PET-OMAD-S (machine-learned potential) gives tetragonal PdCuGa2 (P4/mmm, #123) a shear modulus (VRH average) of 29.13 GPa, a Hill Young's modulus EH of 81.36 GPa, an elastic constant C11 of 184.6 GPa, an elastic constant C12 of 89.82 GPa, an elastic constant C13 of 120.7 GPa and an elastic constant C33 of 145.7 GPa.